Calculated properties

Compound	Symmetry	Case	Functional	Remark	Conduction-band effective mass [m_0]	measured
CdGe2I6	P-3m1	sheared by +2.25% between the [11-20] and [1-100] axes	LDA	-	0.54	-
ScGe2SbTe5	P3m1	-	GLLB-SC	-	0.58	-
GaAl6N7	R3m	ε_biax = -1.5% in the (0001) plane	LDA	-	0.37	-
SnSi6C7	R3m	-	PBE	-	0.43	-
YScSi2O7	C2	-0.8% biaxial strain in the (100) plane	PBEsol	-	1.84	-
ordered Mg0.5Hg0.5S	P-4m2	-	PBE	-	0.15	-
NaAuC2N2	R-3	-	optB88-vdW	-	0.24	-
MgCdHF3	Cmcm	+1.5% biaxial strain in the (001) plane, other dimensions held	PBEsol	-	1.00	-
TaIrO4	P21/c	-	vdW-DF-cx	doubtful: the gap is so narrow that the bands may be inverted	0.95	-
4H-GeC	-	-	SCAN	-	0.32	-
CdS	P63mc	-	PBEsol	-	0.11	CdS (phase not stated): electron mass = 0.2 m_e (isotropic)
rock-salt LiCl	Fm-3m	-	PBE+D4	-	0.46	-
Cs2PdI6	I4/mmm	ε_biax = +0.5% in the (001) plane	PBEsol	doubtful: the gap is so narrow that the bands may be inverted	0.14	-
ordered W0.75Mo0.25Se2	Pmm2	[010] axis strained uniaxially by -3%	PBE+D3(BJ)	doubtful	0.73	-
Hf2ZrSnO8	Cmmm	-	PBE	-	0.60	-
PbSi4C5	P3m1	-	GFN1-xTB (tight binding)	-	0.85	-
CsPbClBr2	P4/mmm	-	LDA	-	0.17	-
Mg2TiSiO6	R3	-1.6% biaxial strain in the (10-10) plane	LDA	-	2.10	-
LaYNb2O8	P2	+0.75% biaxial strain in the (100) plane	PBEsol	-	1.81	-
Cd3Be3SSe5	P3m1	ε_biax = -3% in the (0001) plane	PBEsol+D3	-	0.14	-
ordered Mg0.5Zn0.5S0.5Se0.5	P3m1	ε_biax = -1.5% in the (0001) plane	TASK	-	0.26	-
WMo3Se5Te3	P3m1	-	LDA	doubtful	0.71	-
Y2ScInN4	Cccm	-	LDA	-	0.28	-
ScBi2FeO6	R3	-	r²SCAN+rVV10	not the ground state; doubtful	3.60	-
sulvanite-type Cu3TaSe4	-	[111] axis strained uniaxially by +2.4%	r²SCAN+D3(BJ)	-	1.05	-
ordered Ga0.25Al0.75N	P3m1	ε_biax = -1.5% in the (0001) plane	revPBE+D3(BJ)	-	0.29	-
La2LuAlO6	Pm	-	r2SCAN	-	0.61	-
Sc2In3AlN6	Pm	uniaxially strained by +2% along [100], zero transverse strain	r2SCAN	-	0.27	-
ordered W0.25Mo0.75S2	Pmm2	-	PBE+D3(BJ)	doubtful	0.66	-
LiLaSn2O6	P4/mmm	-	PBE+D3	-	0.19	-
ordered Ge0.125Si0.875C	P3m1	[0001] axis strained uniaxially by -1%	r2SCAN	-	0.35	-
ordered CsSnCl1.5Br1.5	Pmm2	-	PBEsol	doubtful: the result may have an error that comes from the set-up or the analysis	0.22	-